Relaxed structures from a DFT study of Fe on Ga's site at the Ga core of the 30° Shockley partial in GaSb (F-43m)

They can include metastable forms and reference structures, such as a clean host or a free molecule. Learned potentials proposed many of the starting structures, and made any amorphous part.

The defect in the perfect supercell (FeGa287Sb288, charge +1, net moment 4 μB), relaxed in r2SCAN:
576
Lattice="22.5373 -21.2484 0 22.5373 21.2484 0 0 0 17.3492" pbc="T T T"
Sb 22.538 -18.594 0
Ga 25.042 -17.709 0
Sb 17.53 -15.052 0
Sb 25.042 -15.053 0
Ga 20.034 -14.167 0
Ga 27.546 -14.168 0
Sb 12.521 -11.511 0
Sb 20.034 -11.51 0
Sb 27.545 -11.512 0
Ga 15.025 -10.626 0
Ga 22.537 -10.626 0
Ga 30.049 -10.627 0.001
Sb 15.025 -7.969 0
Sb 22.538 -7.969 0
Sb 30.049 -7.971 -0.001
Ga 10.016 -7.085 0
Ga 17.529 -7.084 0
Ga 25.042 -7.084 0
Sb 10.017 -4.428 0
Sb 17.529 -4.427 0
Sb 25.042 -4.428 0
Ga 5.008 -3.543 0
Ga 12.52 -3.543 0
Ga 20.033 -3.542 0
Ga 27.546 -3.544 -0.001
Sb 5.009 -0.887 0
Sb 12.521 -0.886 0
Sb 20.033 -0.885 -0.001
Sb 27.546 -0.887 0
Sb 35.06 -0.886 -0.001
Sb 42.571 -0.887 0
Ga 0.001 -0.002 0
Ga 7.512 -0.002 0
Ga 15.024 -0.001 0
Ga 22.537 -0.001 0
Ga 30.05 -0.003 -0.001
Ga 37.563 -0.002 0
Sb 7.513 2.655 0
Sb 15.024 2.657 -0.001
Sb 22.537 2.655 0
Sb 30.05 2.654 0
Sb 37.563 2.656 0
Ga 10.016 3.54 0
Ga 17.528 3.542 0
Ga 25.041 3.54 0
Ga 32.553 3.538 0
Ga 40.067 3.539 0.001
Sb 10.017 6.198 0
Sb 17.528 6.199 -0.001
Sb 25.041 6.196 0
Sb 32.554 6.195 0
Ga 12.52 7.086 -0.001
Ga 20.032 7.083 0
Ga 27.545 7.081 0
Ga 35.058 7.08 0
Sb 20.032 9.739 -0.001
Sb 27.545 9.737 0
Ga 15.025 10.635 0.004
Ga 22.536 10.623 0
Ga 30.049 10.621 0
Sb 22.536 13.28 -0.001
Sb 30.05 13.278 0
Ga 17.521 14.159 0.004
Ga 25.04 14.164 0
Sb 25.041 16.82 -0.001
Ga 20.032 17.704 0
Ga 21.285 -17.709 2.169
Sb 21.286 -15.052 2.168
Sb 28.798 -15.053 2.169
Ga 16.277 -14.168 2.169
Ga 23.79 -14.167 2.169
Sb 16.277 -11.511 2.168
Sb 23.79 -11.511 2.169
Sb 31.303 -11.511 2.168
Ga 11.268 -10.627 2.169
Ga 18.781 -10.626 2.169
Ga 26.294 -10.626 2.169
Sb 11.269 -7.97 2.168
Sb 18.782 -7.969 2.168
Sb 26.294 -7.97 2.168
Sb 33.809 -7.968 2.164
Ga 13.772 -7.085 2.169
Ga 21.285 -7.084 2.169
Ga 28.798 -7.084 2.17
Ga 36.317 -7.091 2.164
Sb 6.26 -4.429 2.168
Sb 13.773 -4.428 2.168
Sb 21.285 -4.427 2.168
Sb 28.799 -4.429 2.168
Sb 36.31 -4.431 2.164
Ga 8.764 -3.544 2.169
Ga 16.276 -3.543 2.168
Ga 23.789 -3.543 2.169
Ga 31.303 -3.546 2.167
Ga 38.813 -3.546 2.166
Sb 1.253 -0.887 2.169
Sb 8.765 -0.887 2.168
Sb 16.277 -0.885 2.168
Sb 23.789 -0.886 2.168
Sb 31.302 -0.889 2.168
Sb 38.815 -0.888 2.168
Ga 3.756 -0.002 2.169
Ga 11.268 -0.002 2.169
Ga 18.78 -0.001 2.168
Ga 26.293 -0.002 2.168
Ga 33.805 -0.006 2.17
Ga 41.318 -0.002 2.168
Sb 3.756 2.654 2.168
Sb 11.268 2.656 2.168
Sb 18.78 2.657 2.168
Sb 26.293 2.655 2.168
Sb 33.807 2.653 2.167
Sb 41.319 2.655 2.168
Ga 6.26 3.539 2.169
Ga 13.772 3.541 2.168
Ga 21.285 3.54 2.169
Ga 28.797 3.538 2.169
Ga 36.311 3.539 2.169
Sb 13.772 6.199 2.168
Sb 21.285 6.197 2.168
Sb 28.797 6.195 2.168
Sb 36.311 6.196 2.168
Ga 8.764 7.081 2.169
Ga 16.275 7.082 2.168
Ga 23.789 7.081 2.169
Ga 31.301 7.079 2.169
Sb 16.277 9.74 2.169
Sb 23.789 9.738 2.168
Sb 31.302 9.736 2.168
Ga 11.269 10.624 2.167
Ga 18.78 10.623 2.169
Ga 26.293 10.622 2.169
Sb 18.781 13.279 2.17
Sb 26.293 13.279 2.168
Ga 21.285 14.165 2.168
Ga 28.797 14.163 2.169
Sb 21.285 16.821 2.168
Ga 23.789 17.705 2.168
Sb 22.538 -18.593 4.337
Ga 25.041 -17.709 4.338
Sb 17.53 -15.052 4.337
Sb 25.042 -15.052 4.337
Ga 20.033 -14.167 4.338
Ga 27.545 -14.168 4.338
Sb 12.521 -11.511 4.337
Sb 20.034 -11.51 4.337
Sb 27.546 -11.511 4.337
Ga 15.025 -10.626 4.338
Ga 22.537 -10.626 4.338
Ga 30.05 -10.627 4.337
Sb 15.025 -7.969 4.337
Sb 22.538 -7.969 4.337
Sb 30.051 -7.97 4.337
Ga 10.016 -7.085 4.337
Ga 17.529 -7.084 4.337
Ga 25.042 -7.084 4.338
Ga 32.555 -7.086 4.336
Sb 10.017 -4.428 4.337
Sb 17.529 -4.427 4.337
Sb 25.042 -4.428 4.337
Sb 32.555 -4.429 4.336
Sb 40.066 -4.427 4.336
Ga 5.008 -3.544 4.337
Ga 12.52 -3.543 4.337
Ga 20.033 -3.542 4.337
Ga 27.546 -3.544 4.338
Ga 35.059 -3.546 4.336
Sb 5.008 -0.887 4.337
Sb 12.521 -0.886 4.337
Sb 20.033 -0.885 4.337
Sb 27.546 -0.887 4.337
Sb 35.06 -0.888 4.337
Sb 42.571 -0.886 4.337
Ga 0 -0.002 4.337
Ga 7.512 -0.002 4.337
Ga 15.024 -0.001 4.337
Ga 22.537 -0.001 4.337
Ga 30.05 -0.004 4.337
Ga 37.563 -0.003 4.337
Sb 7.512 2.654 4.337
Sb 15.024 2.656 4.337
Sb 22.537 2.655 4.337
Sb 30.05 2.653 4.337
Sb 37.563 2.654 4.337
Ga 10.016 3.54 4.338
Ga 17.528 3.54 4.337
Ga 25.041 3.54 4.338
Ga 32.554 3.536 4.337
Ga 40.067 3.539 4.337
Sb 10.016 6.196 4.337
Sb 17.528 6.198 4.337
Sb 25.041 6.196 4.337
Sb 32.555 6.194 4.336
Ga 12.52 7.082 4.337
Ga 20.032 7.081 4.337
Ga 27.545 7.08 4.338
Ga 35.058 7.08 4.338
Sb 12.52 9.739 4.336
Sb 20.033 9.738 4.337
Sb 27.545 9.737 4.337
Ga 15.024 10.622 4.338
Ga 22.537 10.623 4.337
Ga 30.049 10.621 4.338
Sb 15.026 13.278 4.339
Sb 22.537 13.279 4.337
Sb 30.049 13.278 4.337
Ga 17.528 14.165 4.338
Ga 25.041 14.164 4.337
Sb 25.041 16.82 4.337
Ga 20.033 17.705 4.337
Ga 21.285 -17.709 6.506
Sb 21.286 -15.052 6.506
Sb 28.798 -15.052 6.506
Ga 16.277 -14.168 6.506
Ga 23.789 -14.167 6.506
Sb 16.277 -11.51 6.506
Sb 23.79 -11.511 6.506
Sb 31.302 -11.511 6.506
Ga 11.268 -10.627 6.506
Ga 18.781 -10.626 6.506
Ga 26.294 -10.626 6.506
Sb 11.269 -7.97 6.506
Sb 18.782 -7.969 6.506
Sb 26.295 -7.97 6.506
Sb 33.806 -7.97 6.506
Ga 13.772 -7.085 6.506
Ga 21.286 -7.084 6.506
Ga 28.799 -7.085 6.506
Ga 36.308 -7.083 6.506
Sb 6.26 -4.429 6.505
Sb 13.773 -4.428 6.506
Sb 21.286 -4.427 6.505
Sb 28.799 -4.429 6.506
Sb 36.311 -4.428 6.505
Ga 8.764 -3.544 6.506
Ga 16.276 -3.543 6.506
Ga 23.79 -3.543 6.506
Ga 31.302 -3.545 6.506
Ga 38.815 -3.544 6.506
Sb 1.252 -0.886 6.506
Sb 8.764 -0.887 6.506
Sb 16.276 -0.885 6.505
Sb 23.79 -0.886 6.505
Sb 31.303 -0.888 6.506
Sb 38.815 -0.887 6.505
Ga 3.756 -0.002 6.506
Ga 11.268 -0.002 6.506
Ga 18.78 -0.001 6.506
Ga 26.294 -0.002 6.506
Ga 33.806 -0.004 6.506
Ga 41.319 -0.002 6.506
Sb 3.756 2.655 6.506
Sb 11.268 2.655 6.506
Sb 18.78 2.657 6.506
Sb 26.294 2.654 6.505
Sb 33.807 2.653 6.506
Sb 41.319 2.655 6.506
Ga 6.26 3.539 6.506
Ga 13.772 3.54 6.506
Ga 21.285 3.54 6.506
Ga 28.797 3.538 6.506
Ga 36.311 3.539 6.506
Sb 13.772 6.197 6.506
Sb 21.285 6.197 6.506
Sb 28.798 6.195 6.506
Sb 36.311 6.196 6.506
Ga 8.764 7.081 6.506
Ga 16.275 7.081 6.506
Ga 23.789 7.081 6.506
Ga 31.302 7.078 6.506
Sb 16.277 9.738 6.506
Sb 23.789 9.738 6.506
Sb 31.302 9.736 6.506
Ga 11.269 10.622 6.506
Ga 18.78 10.623 6.506
Ga 26.293 10.622 6.506
Sb 18.781 13.28 6.506
Sb 26.293 13.278 6.506
Ga 21.285 14.165 6.506
Ga 28.797 14.163 6.506
Sb 21.285 16.821 6.505
Ga 23.789 17.706 6.506
Sb 22.538 -18.593 8.674
Ga 25.041 -17.709 8.675
Sb 17.53 -15.052 8.674
Sb 25.042 -15.052 8.674
Ga 20.033 -14.167 8.675
Ga 27.545 -14.168 8.675
Sb 12.521 -11.511 8.675
Sb 20.034 -11.51 8.674
Sb 27.546 -11.511 8.674
Ga 15.025 -10.626 8.675
Ga 22.538 -10.626 8.675
Ga 30.05 -10.627 8.675
Sb 15.025 -7.969 8.674
Sb 22.538 -7.969 8.674
Sb 30.051 -7.97 8.675
Ga 10.016 -7.085 8.675
Ga 17.529 -7.084 8.675
Ga 25.042 -7.084 8.675
Ga 32.555 -7.086 8.677
Sb 10.017 -4.428 8.674
Sb 17.529 -4.427 8.674
Sb 25.042 -4.428 8.674
Sb 32.555 -4.429 8.675
Sb 40.066 -4.427 8.675
Ga 5.008 -3.543 8.675
Ga 12.52 -3.543 8.675
Ga 20.033 -3.542 8.675
Ga 27.546 -3.544 8.675
Ga 35.059 -3.546 8.676
Sb 5.008 -0.887 8.674
Sb 12.521 -0.886 8.674
Sb 20.033 -0.885 8.674
Sb 27.546 -0.887 8.674
Sb 35.06 -0.888 8.674
Sb 42.571 -0.886 8.674
Ga 0 -0.001 8.675
Ga 7.512 -0.002 8.675
Ga 15.024 -0.001 8.675
Ga 22.537 -0.001 8.675
Ga 30.049 -0.004 8.675
Ga 37.563 -0.003 8.675
Sb 7.513 2.655 8.674
Sb 15.024 2.656 8.675
Sb 22.537 2.655 8.674
Sb 30.05 2.653 8.675
Sb 37.563 2.655 8.674
Ga 10.016 3.54 8.675
Ga 17.527 3.541 8.675
Ga 25.041 3.54 8.675
Ga 32.554 3.537 8.675
Ga 40.067 3.539 8.675
Sb 10.016 6.197 8.675
Sb 17.528 6.198 8.675
Sb 25.041 6.196 8.674
Sb 32.555 6.194 8.675
Ga 12.52 7.082 8.675
Ga 20.032 7.082 8.675
Ga 27.545 7.08 8.675
Ga 35.058 7.08 8.675
Sb 12.52 9.739 8.675
Sb 20.033 9.738 8.674
Sb 27.546 9.737 8.674
Ga 15.024 10.623 8.675
Ga 22.537 10.623 8.675
Ga 30.049 10.621 8.675
Sb 15.026 13.279 8.672
Sb 22.537 13.279 8.674
Sb 30.05 13.278 8.674
Ga 17.528 14.165 8.675
Ga 25.041 14.164 8.675
Sb 25.041 16.82 8.674
Ga 20.033 17.705 8.675
Ga 21.286 -17.709 10.843
Sb 21.286 -15.052 10.843
Sb 28.798 -15.052 10.843
Ga 16.277 -14.168 10.843
Ga 23.79 -14.167 10.843
Sb 16.277 -11.511 10.843
Sb 23.79 -11.511 10.843
Sb 31.303 -11.51 10.843
Ga 11.268 -10.627 10.843
Ga 18.781 -10.626 10.843
Ga 26.294 -10.626 10.843
Sb 11.269 -7.97 10.843
Sb 18.782 -7.969 10.843
Sb 26.294 -7.97 10.843
Sb 33.809 -7.967 10.847
Ga 13.772 -7.085 10.843
Ga 21.285 -7.084 10.843
Ga 28.798 -7.085 10.842
Ga 36.317 -7.09 10.848
Sb 6.26 -4.429 10.843
Sb 13.773 -4.428 10.843
Sb 21.285 -4.427 10.843
Sb 28.798 -4.428 10.843
Sb 36.31 -4.431 10.846
Ga 8.764 -3.544 10.843
Ga 16.276 -3.543 10.843
Ga 23.79 -3.543 10.844
Ga 31.303 -3.546 10.845
Ga 38.813 -3.545 10.845
Sb 1.253 -0.886 10.842
Sb 8.765 -0.887 10.843
Sb 16.277 -0.885 10.843
Sb 23.79 -0.886 10.843
Sb 31.302 -0.889 10.844
Sb 38.815 -0.887 10.843
Ga 3.756 -0.002 10.843
Ga 11.268 -0.002 10.843
Ga 18.78 -0.001 10.843
Ga 26.294 -0.002 10.844
Ga 33.805 -0.005 10.842
Ga 41.318 -0.002 10.843
Sb 3.757 2.655 10.843
Sb 11.268 2.656 10.843
Sb 18.781 2.657 10.843
Sb 26.294 2.655 10.843
Sb 33.807 2.653 10.844
Sb 41.319 2.655 10.843
Ga 6.26 3.539 10.843
Ga 13.772 3.541 10.844
Ga 21.285 3.541 10.843
Ga 28.797 3.539 10.844
Ga 36.31 3.539 10.843
Sb 13.772 6.199 10.844
Sb 21.285 6.197 10.843
Sb 28.798 6.195 10.843
Sb 36.311 6.196 10.843
Ga 8.764 7.082 10.843
Ga 16.275 7.083 10.845
Ga 23.789 7.081 10.843
Ga 31.301 7.079 10.844
Sb 16.277 9.741 10.843
Sb 23.789 9.738 10.843
Sb 31.302 9.737 10.843
Ga 11.269 10.624 10.845
Ga 18.78 10.623 10.844
Ga 26.293 10.622 10.843
Sb 18.781 13.279 10.841
Sb 26.293 13.279 10.843
Ga 21.285 14.165 10.844
Ga 28.797 14.163 10.843
Sb 21.285 16.821 10.843
Ga 23.79 17.706 10.843
Sb 22.538 -18.594 13.011
Ga 25.042 -17.709 13.012
Sb 17.53 -15.052 13.012
Sb 25.042 -15.052 13.012
Ga 20.034 -14.167 13.012
Ga 27.546 -14.168 13.012
Sb 12.521 -11.511 13.012
Sb 20.034 -11.51 13.012
Sb 27.545 -11.511 13.012
Ga 15.025 -10.626 13.012
Ga 22.538 -10.626 13.012
Ga 30.049 -10.627 13.012
Sb 15.025 -7.969 13.012
Sb 22.538 -7.969 13.012
Sb 30.049 -7.971 13.012
Ga 10.016 -7.085 13.012
Ga 17.529 -7.084 13.012
Ga 25.042 -7.085 13.012
Ga 32.554 -7.091 13.021
Sb 10.017 -4.428 13.011
Sb 17.529 -4.427 13.011
Sb 25.042 -4.428 13.012
Sb 32.558 -4.431 13.013
Sb 40.064 -4.429 13.014
Ga 5.008 -3.543 13.012
Ga 12.52 -3.543 13.012
Ga 20.033 -3.542 13.012
Ga 27.546 -3.544 13.013
Ga 35.063 -3.544 13.019
Sb 5.009 -0.887 13.011
Sb 12.521 -0.886 13.011
Sb 20.033 -0.885 13.011
Sb 27.546 -0.887 13.012
Sb 35.059 -0.885 13.012
Sb 42.571 -0.887 13.011
Ga 0.001 -0.002 13.012
Ga 7.513 -0.002 13.012
Ga 15.024 -0.001 13.012
Ga 22.537 -0.001 13.012
Ga 30.05 -0.003 13.013
Ga 37.563 -0.002 13.011
Sb 7.513 2.655 13.011
Sb 15.024 2.657 13.012
Sb 22.537 2.655 13.012
Sb 30.05 2.654 13.012
Sb 37.563 2.656 13.011
Ga 10.016 3.541 13.012
Ga 17.528 3.542 13.012
Ga 25.041 3.54 13.012
Ga 32.553 3.538 13.012
Ga 40.067 3.54 13.011
Sb 10.017 6.198 13.012
Sb 17.528 6.2 13.012
Sb 25.041 6.196 13.012
Sb 32.554 6.195 13.012
Ga 12.52 7.086 13.013
Ga 20.032 7.083 13.012
Ga 27.545 7.08 13.012
Ga 35.058 7.08 13.012
Sb 12.522 9.745 13.015
Sb 20.032 9.739 13.012
Sb 27.545 9.737 13.012
Ga 15.025 10.636 13.01
Ga 22.536 10.623 13.012
Ga 30.049 10.621 13.012
Sb 15.006 13.298 13.044
Sb 22.536 13.279 13.012
Sb 30.05 13.278 13.012
Ga 17.521 14.16 13.009
Ga 25.04 14.164 13.012
Sb 25.042 16.82 13.011
Ga 20.032 17.704 13.012
Ga 21.286 -17.71 15.181
Sb 21.285 -15.053 15.18
Sb 28.798 -15.052 15.18
Ga 16.277 -14.168 15.181
Ga 23.79 -14.168 15.181
Sb 16.277 -11.51 15.18
Sb 23.789 -11.511 15.18
Sb 31.3 -11.51 15.18
Ga 11.268 -10.627 15.181
Ga 18.781 -10.626 15.181
Ga 26.293 -10.627 15.181
Ga 33.8 -10.614 15.181
Sb 11.269 -7.97 15.18
Sb 18.782 -7.969 15.18
Sb 26.294 -7.97 15.18
Sb 33.843 -7.953 15.18
Ga 13.772 -7.085 15.181
Ga 21.285 -7.084 15.181
Ga 28.798 -7.085 15.181
Fe 36.31 -7.082 15.181
Sb 36.312 -4.464 15.179
Sb 6.261 -4.428 15.18
Sb 13.773 -4.428 15.18
Sb 21.285 -4.427 15.18
Sb 28.799 -4.428 15.18
Ga 8.764 -3.544 15.181
Ga 16.276 -3.543 15.181
Ga 23.789 -3.543 15.181
Ga 31.304 -3.546 15.181
Ga 38.805 -3.542 15.18
Sb 1.253 -0.887 15.18
Sb 8.765 -0.886 15.18
Sb 16.277 -0.885 15.18
Sb 23.79 -0.886 15.18
Sb 31.303 -0.889 15.18
Sb 38.815 -0.883 15.18
Ga 3.757 -0.002 15.181
Ga 11.268 -0.001 15.181
Ga 18.78 -0.001 15.18
Ga 26.293 -0.002 15.181
Ga 33.806 -0.003 15.181
Ga 41.321 -0.003 15.18
Sb 3.757 2.655 15.18
Sb 11.269 2.656 15.18
Sb 18.781 2.657 15.18
Sb 26.293 2.655 15.18
Sb 33.806 2.655 15.18
Sb 41.318 2.655 15.18
Ga 6.261 3.539 15.181
Ga 13.772 3.542 15.181
Ga 21.285 3.541 15.181
Ga 28.797 3.539 15.181
Ga 36.31 3.539 15.181
Sb 13.772 6.2 15.18
Sb 21.285 6.197 15.18
Sb 28.797 6.196 15.18
Sb 36.311 6.196 15.18
Ga 8.765 7.08 15.181
Ga 16.275 7.087 15.181
Ga 23.789 7.082 15.181
Ga 31.301 7.08 15.181
Sb 16.273 9.746 15.18
Sb 23.789 9.738 15.18
Sb 31.302 9.737 15.18
Ga 18.778 10.625 15.181
Ga 26.293 10.622 15.181
Sb 18.776 13.282 15.18
Sb 26.293 13.279 15.18
Ga 21.282 14.164 15.181
Ga 28.797 14.163 15.181
Sb 21.285 16.821 15.18
Ga 23.789 17.705 15.18
Ga 32.555 -7.091 17.341
Sb 32.558 -4.432 17.347
Sb 40.064 -4.43 17.346
Ga 35.063 -3.545 17.341
Sb 12.522 9.745 17.346
Sb 15.006 13.297 17.316
